RPBE gives one adsorbed Cu atom at a step along the close-packed direction of Cu(100) with an alternating Cu–Ag edge (remark: the adatom is metastable, as it's lower once it enters or rearranges the surface; the added element's arrangement is assumed) a ΔE(terrace → step foot) of -0.352 eV.